Calculated properties

r2SCAN meta-GGA run on Ir2Ga2Ge (space group Pbcn, #60) finished: density = 12.79 g/cc, cohesive energy (E_coh) = 5.17 eV/atom, density of states at the Fermi energy = 0.07 per eV per atom
r2SCAN meta-GGA run on MgBeTe2 (space group I-42d, #122) finished: density = 4.31 g/cc, energy above the lowest-energy combination of other phases = 38 meV atom⁻¹, cohesive energy (E_coh) = 3.24 eV/atom
r2SCAN meta-GGA run on Sr2La2Cu2CoO10 (space group I4/mmm, #139) finished: density = 6.53 g/cc, cohesive energy (E_coh) = 5.33 eV/atom, density of states at the Fermi energy = 0.187 per eV per atom
r2SCAN meta-GGA run on Tm5Ru2 (space group C2/c, #15) finished: density = 10.26 g/cc, energy above the lowest-energy combination of other phases = -7 meV atom⁻¹, density of states at the Fermi energy = 0.68 per eV per atom
r2SCAN meta-GGA run on Zr3TlC2S2 (space group R-3m, #166) finished: density = 6.71 g/cc, energy above the lowest-energy combination of other phases = 70 meV atom⁻¹, cohesive energy (E_coh) = 6.23 eV/atom, density of states at the Fermi energy = 0.20 per eV per atom
r2SCAN+rVV10 run on Bi2CdSe4 (space group Fd-3m, #227) finished: density = 6.68 g/cc, energy above the lowest-energy combination of other phases = 45 meV atom⁻¹, cohesive energy (E_coh) = 2.94 eV/atom
r2SCAN+rVV10 run on AcSi2 (space group P42/mmc) finished: density = 6.62 g/cc, energy above the lowest-energy combination of other phases = 21 meV atom⁻¹, cohesive energy (E_coh) = 5.10 eV/atom, density of states at the Fermi energy = 0.44 per eV per atom
r2SCAN meta-GGA run on MgNi2 (space group P63/mmc, #194) finished: density = 6.11 g/cc, energy above the lowest-energy combination of other phases = -62 meV atom⁻¹, cohesive energy (E_coh) = 3.84 eV/atom, density of states at the Fermi energy = 1.05 per eV per atom
r2SCAN+rVV10 run on AgTaMoS4 (space group Cmcm, #63) finished: density = 6.37 g/cc, energy above the lowest-energy combination of other phases = 15 meV atom⁻¹, cohesive energy (E_coh) = 5.19 eV/atom
r2SCAN+rVV10 run on Sr6Nb2O11 (space group P1, #1) finished: density = 4.92 g/cc, energy above the lowest-energy combination of other phases = 70 meV atom⁻¹, cohesive energy (E_coh) = 6.11 eV/atom
r2SCAN meta-GGA run on Ac3Ta3N8 (space group P4/mbm, #127) finished: density = 10.73 g/cc, cohesive energy (E_coh) = 6.74 eV/atom, density of states at the Fermi energy = 0.087 per eV per atom
r2SCAN+U run on Na5TlCo2Hf2V6O24 (space group C2/c) finished: density = 4.82 g/cc, energy above the lowest-energy combination of other phases = -3 meV atom⁻¹
r2SCAN+rVV10 run on BiSb3S6 (space group P21/m, #11) finished: density = 5.14 g/cc, energy above the lowest-energy combination of other phases = 2 meV atom⁻¹, cohesive energy (E_coh) = 3.29 eV/atom
r2SCAN meta-GGA run on Ti3CoNi2Ga3 (space group P-6, #174) finished: density = 7.20 g/cc, energy above the lowest-energy combination of other phases = -8 meV atom⁻¹, cohesive energy (E_coh) = 4.63 eV/atom, density of states at the Fermi energy = 0.27 per eV per atom
r2SCAN meta-GGA run on Li6Hg3Al4SiS14 (space group P3, #143) finished: density = 3.47 g/cc, energy above the lowest-energy combination of other phases = 29 meV atom⁻¹, cohesive energy (E_coh) = 3.68 eV/atom
r2SCAN meta-GGA run on Rh2AuZn2 (space group Pmma, #51) finished: density = 12.41 g/cc, energy above the lowest-energy combination of other phases = 53 meV atom⁻¹, cohesive energy (E_coh) = 3.73 eV/atom, density of states at the Fermi energy = 0.45 per eV per atom
r2SCAN meta-GGA run on YZn2AuO4 (space group P-3m1, #164) finished: density = 7.15 g/cc, energy above the lowest-energy combination of other phases = 64 meV atom⁻¹, cohesive energy (E_coh) = 4.74 eV/atom
rev-vdW-DF2 run on SnBi4Po7 (space group P-3m1, #164) finished: density = 9.15 g/cc, energy above the lowest-energy combination of other phases = 3 meV atom⁻¹
r2SCAN+rVV10 run on NaZr6Al6C9Sb2 (space group P-3m1, #164) finished: density = 5.36 g/cc, energy above the lowest-energy combination of other phases = 34 meV atom⁻¹, cohesive energy (E_coh) = 6.25 eV/atom, density of states at the Fermi energy = 0.25 per eV per atom
r2SCAN+U run on K2V(PO4)2 (space group P-3, #147) finished: density = 2.80 g/cc
r2SCAN meta-GGA run on La2B8O15 (space group P2/c, #13) finished: density = 4.62 g/cc, energy above the lowest-energy combination of other phases = 10 meV atom⁻¹, cohesive energy (E_coh) = 6.90 eV/atom
DFT-LDA run on zinc-blende HgTe finished: density = 8.18 g/cc, energy above the lowest-energy combination of other phases = -128 meV atom⁻¹, density of states at the Fermi energy = 0.01 per eV per atom [experimental value: density 8.12 g/cm³ (zincblende, calculated from unit cell)]
r2SCAN meta-GGA run on Be2Al3As3Te2 (space group Imm2) finished: density = 4.22 g/cc, energy above the lowest-energy combination of other phases = 15 meV atom⁻¹, cohesive energy (E_coh) = 3.70 eV/atom
r2SCAN meta-GGA run on Ca3SbN (space group P63/mmc, #194) finished: density = 3.64 g/cc, energy above the lowest-energy combination of other phases = 21 meV atom⁻¹, cohesive energy (E_coh) = 3.99 eV/atom